DFT results

crystal & symmetry & method & result \\
\hline
Be5SSe4 & R3m & DFT (PBEsol) & elastic constant C13 35.93 GPa; elastic constant C33 176.2 GPa; elastic constant C44 49.95 GPa; Poisson's ratio (Hill average) 0.223; longitudinal speed of sound in a polycrystal 6.267 km/s; transverse speed of sound in a polycrystal 3.740 km/s \\
EuVNiAs2 & I-4m2 & DFT (r2SCAN) & elastic constant C13 52.33 GPa; elastic constant C33 76.78 GPa; elastic constant C44 27.09 GPa; largest spin moment on one atom 6.862 μB; Poisson's ratio (Hill average) 0.296; longitudinal speed of sound in a polycrystal 4.001 km/s \\
GdIr2Ga2 intermetallic & I4/mmm & DFT (PBEsol) & elastic constant C13 116.7 GPa; elastic constant C33 221.5 GPa; elastic constant C44 50.67 GPa; largest spin moment on one atom 6.988 μB; Poisson's ratio (Hill average) 0.336; longitudinal speed of sound in a polycrystal 4.124 km/s \\
yttrium indium gallium nitride YIn2GaN4 & P3m1 & DFT (PBEsol) & elastic constant C13 94.32 GPa; elastic constant C33 228.3 GPa; elastic constant C44 27.73 GPa; Poisson's ratio (Hill average) 0.356; longitudinal speed of sound in a polycrystal 5.592 km/s; transverse speed of sound in a polycrystal 2.643 km/s \\
rubidium aluminum silicide RbAlSi & P-6m2 & AM05 & elastic constant C13 4.30 GPa; elastic constant C33 48.23 GPa; elastic constant C44 12.67 GPa; Poisson's ratio (Hill average) 0.221; longitudinal speed of sound in a polycrystal 4.994 km/s; transverse speed of sound in a polycrystal 2.988 km/s \\
francium potassium tantalum oxide FrK2TaO4 & I-42m & DFT (PBEsol) & elastic constant C13 25.12 GPa; elastic constant C33 32.62 GPa; elastic constant C44 10.77 GPa; Poisson's ratio (Hill average) 0.351; longitudinal speed of sound in a polycrystal 2.970 km/s; transverse speed of sound in a polycrystal 1.422 km/s \\
CdTiBr6 & R-3 & hybrid DFT (HSE06) & elastic constant C13 15.32 GPa; elastic constant C33 49.78 GPa; elastic constant C44 12.74 GPa; Poisson's ratio (Hill average) 0.256; longitudinal speed of sound in a polycrystal 2.866 km/s; transverse speed of sound in a polycrystal 1.642 km/s \\
Cs2MgPbS4 & I-42m & PBEsol+D3 & elastic constant C13 8.61 GPa; elastic constant C33 87.85 GPa; elastic constant C44 10.49 GPa; Poisson's ratio (Hill average) 0.279; longitudinal speed of sound in a polycrystal 3.087 km/s; transverse speed of sound in a polycrystal 1.710 km/s \\
rubidium potassium magnesium arsenide RbKMg2As2 & P4mm & DFT (PBEsol) & elastic constant C13 15.48 GPa; elastic constant C33 36.77 GPa; elastic constant C44 12.59 GPa; Poisson's ratio (Hill average) 0.229; longitudinal speed of sound in a polycrystal 3.944 km/s; transverse speed of sound in a polycrystal 2.339 km/s \\
TaAuCu intermetallic & P-6m2 & hybrid DFT (HSE06) & elastic constant C13 103.2 GPa; elastic constant C33 410.2 GPa; elastic constant C44 47.48 GPa; Poisson's ratio (Hill average) 0.320; longitudinal speed of sound in a polycrystal 4.344 km/s; transverse speed of sound in a polycrystal 2.234 km/s \\
cesium potassium selenide CsKSe & P4/nmm & DFT (PBEsol) & elastic constant C13 12.85 GPa; elastic constant C33 28.13 GPa; elastic constant C44 5.97 GPa; Poisson's ratio (Hill average) 0.308; longitudinal speed of sound in a polycrystal 2.642 km/s; transverse speed of sound in a polycrystal 1.390 km/s \\
C5As4 & R3c & rVV10 & elastic constant C13 5.11 GPa; elastic constant C33 22.50 GPa; elastic constant C44 4.98 GPa; Poisson's ratio (Hill average) 0.368 \\
MgCdZn3Te5 & R3m & DFT (PBEsol) & elastic constant C13 28.00 GPa; elastic constant C33 83.42 GPa; elastic constant C44 14.64 GPa; Poisson's ratio (Hill average) 0.322; longitudinal speed of sound in a polycrystal 3.575 km/s; transverse speed of sound in a polycrystal 1.830 km/s \\
scandium indium telluride ScInTe2 & R-3m & DFT (PBEsol) & elastic constant C13 25.96 GPa; elastic constant C33 66.00 GPa; elastic constant C44 35.86 GPa; Poisson's ratio (Hill average) 0.232; longitudinal speed of sound in a polycrystal 3.453 km/s; transverse speed of sound in a polycrystal 2.039 km/s \\
TiCuAl2 intermetallic & P4/mmm & DFT (PBEsol) & elastic constant C13 90.17 GPa; elastic constant C33 190.6 GPa; elastic constant C44 103.2 GPa; Poisson's ratio (Hill average) 0.235; longitudinal speed of sound in a polycrystal 6.983 km/s; transverse speed of sound in a polycrystal 4.107 km/s \\
sodium barium arsenide Na4BaAs2 & R-3m & DFT (PBEsol) & elastic constant C13 13.51 GPa; elastic constant C33 44.07 GPa; elastic constant C44 15.32 GPa; Poisson's ratio (Hill average) 0.240; longitudinal speed of sound in a polycrystal 3.892 km/s; transverse speed of sound in a polycrystal 2.276 km/s \\
MgCd7S8 & P3m1 & DFT (PBEsol) & elastic constant C13 44.68 GPa; elastic constant C33 93.57 GPa; elastic constant C44 15.11 GPa; Poisson's ratio (Hill average) 0.370; longitudinal speed of sound in a polycrystal 4.296 km/s; transverse speed of sound in a polycrystal 1.952 km/s \\
Cu2Bi2O2SSe & P4mm & HSE06+D3(BJ) & elastic constant C13 72.99 GPa; elastic constant C33 122.6 GPa; elastic constant C44 50.39 GPa; Poisson's ratio (Hill average) 0.295 \\
NbZn2 & P6/mmm & DFT (PBEsol) & elastic constant C13 93.89 GPa; elastic constant C33 252.5 GPa; elastic constant C44 110.0 GPa; Drude plasma energy (mean over directions) 3.312 eV; Drude plasma energy (in the basal plane) 2.066 eV; Drude plasma energy (along c) 4.937 eV \\
LaPd2Ga & R-3m & DFT (PBEsol) & elastic constant C13 68.43 GPa; elastic constant C33 115.3 GPa; elastic constant C44 24.91 GPa; Drude plasma energy (mean over directions) 5.240 eV; Drude plasma energy (in the basal plane) 5.927 eV; Drude plasma energy (along c) 3.480 eV \\
strontium iridium germanide SrIrGe2 & R-3m & HSE12s & elastic constant C13 48.30 GPa; elastic constant C33 93.19 GPa; elastic constant C44 44.12 GPa; Poisson's ratio (Hill average) 0.330; longitudinal speed of sound in a polycrystal 3.966 km/s; transverse speed of sound in a polycrystal 1.998 km/s \\
magnesium silver iodide MgAgI3 & R-3 & DFT (PBEsol) & elastic constant C13 4.89 GPa; elastic constant C33 11.34 GPa; elastic constant C44 2.64 GPa; Poisson's ratio (Hill average) 0.299; longitudinal speed of sound in a polycrystal 2.100 km/s; transverse speed of sound in a polycrystal 1.124 km/s \\
InAlPSb & P-4m2 & DFT (r2SCAN) & elastic constant C13 46.09 GPa; elastic constant C33 91.60 GPa; elastic constant C44 41.14 GPa; Poisson's ratio (Hill average) 0.273; Vickers hardness (empirical estimate) 4.980 GPa; longitudinal speed of sound in a polycrystal 4.855 km/s \\
Ir2GaAl intermetallic & P4/mmm & DFT (PBEsol) & elastic constant C13 224.1 GPa; elastic constant C33 297.1 GPa; elastic constant C44 105.4 GPa; Poisson's ratio (Hill average) 0.377; longitudinal speed of sound in a polycrystal 4.792 km/s; transverse speed of sound in a polycrystal 2.132 km/s \\
SrCaBiBr & R3m & DFT (PBEsol) & elastic constant C13 16.75 GPa; elastic constant C33 28.30 GPa; elastic constant C44 12.49 GPa; Poisson's ratio (Hill average) 0.302; longitudinal speed of sound in a polycrystal 2.780 km/s; transverse speed of sound in a polycrystal 1.480 km/s \\
magnesium cadmium mercury sulfide MgCd4Hg3S8 & P3m1 & DFT (PBEsol) & elastic constant C13 44.03 GPa; elastic constant C33 92.61 GPa; elastic constant C44 14.27 GPa; Poisson's ratio (Hill average) 0.373; longitudinal speed of sound in a polycrystal 3.835 km/s; transverse speed of sound in a polycrystal 1.724 km/s \\
Ir2CoAl3 & P4/mmm & hybrid DFT (HSE06) & elastic constant C13 138.9 GPa; elastic constant C33 250.7 GPa; elastic constant C44 139.1 GPa; largest spin moment on one atom 1.264 μB; Poisson's ratio (Hill average) 0.243; longitudinal speed of sound in a polycrystal 5.707 km/s \\
Ga2AlP2As & I-4m2 & DFT (PBEsol) & elastic constant C13 58.72 GPa; elastic constant C33 122.7 GPa; elastic constant C44 60.02 GPa; Poisson's ratio (Hill average) 0.255; Vickers hardness (empirical estimate) 7.118 GPa; longitudinal speed of sound in a polycrystal 5.995 km/s \\
cesium rhenium oxide Cs3ReO4 & I-42m & DFT (LDA) & elastic constant C13 26.90 GPa; elastic constant C33 32.24 GPa; elastic constant C44 12.58 GPa; Poisson's ratio (Hill average) 0.340; longitudinal speed of sound in a polycrystal 2.933 km/s; transverse speed of sound in a polycrystal 1.444 km/s \\
LaSi2NbO8 & I-4 & DFT (PBEsol) & elastic constant C13 139.7 GPa; elastic constant C33 250.1 GPa; elastic constant C44 28.88 GPa; Poisson's ratio (Hill average) 0.367; longitudinal speed of sound in a polycrystal 7.194 km/s; transverse speed of sound in a polycrystal 3.296 km/s \\
TeAsCl & P3m1 & DFT (LDA) & elastic constant C13 21.01 GPa; elastic constant C33 42.12 GPa; elastic constant C44 18.45 GPa; Poisson's ratio (Hill average) 0.250 \\
Ca3Sb2S4Te2 & R-3m & rVV10 & elastic constant C13 25.70 GPa; elastic constant C33 57.05 GPa; elastic constant C44 23.12 GPa; Poisson's ratio (Hill average) 0.253 \\